Calculated properties

| crystal | space group | system | functional | remark | result |
|---|---|---|---|---|---|
| a-Ga₂O₃ | - | interstitial H (charge +1) | r2SCAN meta-GGA | not checked against measurements; a learned potential made the glass; without the cell's charged background, about 0.2 eV higher per unit of positive charge; with the core hole its sign may differ; some sites include a lasting rearrangement of the glass | defect-induced change in the average initial-state 1s binding energy of the same non-hydroxyl oxygen atoms within 4 Å of the defect (mean across 31 sites) 0.13 eV; lowest of 31 per-site averages of the initial-state O 1s XPS binding energy shift for non-hydroxyl oxygen within 4 Å of the defect, with respect to the same atoms in its absence -0.04 eV; initial-state O 1s ⟨E_B(with defect) − E_B(without defect)⟩ over the same non-OH O atoms within 4 Å of the defect (maximum of 31 sites) 0.28 eV |
| SiO₂(101) (α-cristobalite, 4.9 single silanols/nm²) | - | band of the antisymmetric C-H stretch of CH3 bonded to Si (6 modes per cell) at the reacting site before the step O-SiMe3* + ZrCp(NMe2)3 → O-Zr(C5H5)(NMe2)2* + SiMe3(NMe2) (earlier: SiMe3(NMe2) binds at O-H and loses NMe2 as HNMe2), 1.6 nm² surface cell | r2SCAN+rVV10 | not checked against measurements | IR intensity per cell with the field normal to the surface 17 km/mol |
| elementary step NH₂* → NH* + H* at the Si/Ti-terminated (0001) surface of Ti₅Si₃ | - | - | harmonic transition-state theory on optB88-vdW//rev-vdW-DF2 | the same calculation in rev-vdW-DF2 missed its lab check on barriers; the program warned about an electronic state | log10 k_fwd (s⁻¹) at 200 °C 9.3; log10 k_fwd (s⁻¹) at 300 °C 9.9; log10 k_fwd (s⁻¹) at 400 °C 10.4; lg(k_rev/s⁻¹) at 300 °C, site-normalised, unit coverages -6.6 |
| bilayer of GaSe-type Ga2SSe (S-Ga-Ga-Se from the bottom) in AbbA CbbC stacking | - | registry given bottom first, anions in caps | DFT-LDA | not checked against measurements | calculated E_g 1.70 eV |
| substitutional W on an Ga site near the amorphous Al₂O₃/amorphous InGa₃Zn₂O₈ interface | - | site in the amorphous InGa₃Zn₂O₈ film, 0.6 Å off interface 1, CN = 4 (O) | TASK | one site in one model; a metastable level in HSE06; the glass itself may hold the carrier; includes a wider rearrangement of the stack; not converged with the cell's size | defect level (+2/+1) above E_V of a-InGa₃Zn₂O₈ 2.54 eV |
| bare zinc-blende ZnS(110) | - | N atom (bonded to 2 H and C, and to Zn of the surface; donating an H bond to S) of intact adsorbed aniline, surface coverage 0.82 nm⁻² | r2SCAN ΔSCF on r2SCAN+rVV10 geometries | its lab check passed, but had no case like this | BE(N 1s) relative to E_vac of the surface prior to adsorption (single-line experimental calibration) 405.64 eV |
| hydroxylated m-ZrO₂(001) with 7.5 bridging OH per nm² | - | reaction O-Zr(NMe2)3* + H2O → O-Zr(NMe2)2(OH)* + HNMe2 (co-reactant's ligand exchange; following O-H* + Zr(NMe2)4 → O-Zr(NMe2)3* + HNMe2; the grafted Zr is bonded to two O and one OH of the surface), cell area 1.07 nm² | rev-vdW-DF2//r2SCAN+rVV10 | r2SCAN+rVV10 missed its lab check on barriers; a higher saddle may lie on the way; a lower path may exist; the barrier may be largely the molecule's release from another site | barrier height ΔE‡ referenced to the adsorbed reactant state 0.65 eV; ΔE‡ relative to separated reactants -0.17 eV; reverse barrier height measured from the adsorbed product state 1.08 eV |
| Ge-I | - | N(Ge)–Sn(Ge) complex, at the measured lattice, charge +1, C3v symmetry, local vibrational mode: the 2nd highest of 2, 2-fold degenerate | DFT (PBEsol) | - | harmonic vibrational frequency (64-site supercell, single k-point) 390 1/cm |
| gaseous Fe(CO)3(PF3)⁻ | - | doublet, anion of: tricarbonyl(trifluorophosphine)iron | ωB97X-D3(BJ) | - | net atomic charge of iron in the Hirshfeld scheme -0.21 e; net Hirshfeld charge of each carbonyl (CO) ligand -0.21 e; q_Hirshfeld(PF3) -0.17 e; integrated spin density on the Fe atom (Hirshfeld partitioning) 0.87; Hirshfeld spin population per carbonyl ligand 0.04; Hirshfeld spin population of the PF3 ligand 0.00 |
| 3C-SiC | F4̄3m | Fe(C) defect, defect charge +3, spin moment 3 μ_B, off-center Fe in a vacancy-interstitial-like configuration | DFT (PBEsol) | from a small supercell, whose images affect the defect strongly | Fe–Si distance (7th nearest Si among the neighbors of Fe and of its original site) 3.69 Å; longitudinal spring constant between iron and its 7th nearest silicon atom among the neighbors of its relaxed and initial positions -0.9 eV/Å² |
| bare Ru(0001) | - | band of the rock of CH3 bonded to three Ru (4 modes per cell) at the reacting site before the step AlMe2* → AlMe* + Me* (earlier: AlMe3 monomer dissociates at its bond to Me), 1.0 nm² cell | r2SCAN+rVV10 | such values missed their lab check in r2SCAN+rVV10; one Me had left the Al atom beforehand, which the equation doesn't show; other bonds also changed, which the equation doesn't show | ω_harm (lowest mode of the band) 420 1/cm; maximum harmonic wavenumber among the band's modes 468 1/cm |
| reaction RhCl3* → RhCl2* + Cl* on Si-terminated MnP-type RhSi(011) (axes b < a < c) precovered with 7.6 CH3 per nm² | - | supercell area of 1.58 nm² | harmonic transition-state theory on RPBE//rev-vdW-DF2 | the layer rearranges into a higher form than its reference, and a lower one may exist; the search may have missed a lower arrangement of the layer; may be too fast, as any rise to the separated fragments isn't counted; the reactant is unbound in this method, so this means little | log10 k_fwd (s⁻¹) at 200 °C 11.2; log10 k_fwd (s⁻¹) at 300 °C 11.4; log10 k_fwd (s⁻¹) at 400 °C 11.6 |
| bcc-Mo Σ17(530)[001] STGB (solute: Ag) | - | substitutional (Mo replaced), solute loading 3.46 atoms per nm² | PBEsol + Landauer transport | the same calculation in r2SCAN missed its lab check on pure metals' clean boundaries; may not be converged | increase in resistance-area product over the clean boundary 0.069 fΩ m²; area-normalized resistance 0.880 fΩ m²; mean electron reflection probability 52.1 %; ballistic Landauer conductance per unit area 0.5920 ×10¹⁵ S/m² |
| NiSi2 | Fm-3m | dissolved Cd, rich limits set by the pure elements or spontaneous vacancies, ignoring other compounds | optB86b-vdW on r2SCAN geometries | the same calculation in r2SCAN missed its lab check; this route is in doubt | Ni-rich equilibrium activation enthalpy of diffusion via V_Si, with its most stable site as the zero of energy 1.29 eV; activation energy for Si-vacancy-mediated diffusion at equilibrium under Si-rich conditions, referenced to the most stable site 1.78 eV |
| Al₃Ir | P6₃/mmc | freestanding (112̄0) thin film (t = 0.21 nm), 1 monolayer | RPBE on rescaled r2SCAN geometries | not checked against measurements; partly reconstructed from the ideal cut | per-atom excess energy E_exc vs. bulk (0 K) 1.203 eV/atom; energy relative to bulk, normalised to the nominal surface area (T = 0 K) 1.32 J/m^2 |
| a-InGaZnO (In:Ga:Zn = 1:3:6) | - | Ga atom (bonded to 4 O; 2.71 Å from the defect) at interstitial H (charge +1; as a hydroxyl; nearest metals Zn at 2.3 Å, Zn at 2.4 Å, Ga at 2.5 Å, Zn at 2.6 Å and Ga at 2.7 Å) | LAK on r2SCAN geometries | such values missed their lab check; a learned potential made the glass | gallium-71 quadrupolar coupling C_Q -8.8 MHz |